- Co in P63/mmc, randomly placed interstitial B atoms, 3.1 per 100 lattice sites, begun with parallel moments: DFT-PBEsol typical B–B NN distance 4.65 Å, typical distance d(B–Co) to the closest Co atom 1.87 Å, typical Co–Co NN distance 2.40 Å